| Formula | Case | Method | Remark | Result |
|---|---|---|---|---|
| O substituting for As near the interface of Al$_2$O$_3$ with As-terminated In$_{0.5}$Ga$_{0.5}$As(001) | 4.4 Å into the In0.5Ga0.5As from interface 1, the upper As-terminated (001) face of In0.5Ga0.5As against Al2O3, at a site bonded to 2 Ga + 2 In | TASK | one site in one model; includes a wider rearrangement of the stack; the same calculation in HSE06 missed its lab check | transition level above valence band of In0.5Ga0.5As (+1/-1) 0.45 eV |
| In vacancy near the interface of pseudomorphic In$_{0.5}$Ga$_{0.5}$As on InP(001) | 8.1 Å into the In0.5Ga0.5As from interface 1, at a site bonded to 4 As | TASK | one site in one model; one charge is only metastable; the defect moves or rebonds away from this site; not converged with the cell's size; the same calculation in HSE06 missed its lab check | transition level above valence band of In0.5Ga0.5As (+3/+1) -0.12 eV; transition level above valence band of In0.5Ga0.5As (+2/+1) -0.35 eV |